DFT results

cubic Y2O3 in Ia-3, Zr on Y's site next to interstitial O, charge -1, C1 symmetry; HSE06 at r2SCAN's lattice; bond length r(O–Zr) in the defect centre 2.049 Å